Computed values

Pb3MgAg4Pt4 in Pmm2, no. 25 was studied in LAK (remark: doubtful: it includes the strain energy of another functional's geometry), where its ΔH_mix relative to PtAgPb (Imma) and PtAgMg (Imma) equals 12.71 meV atom⁻¹.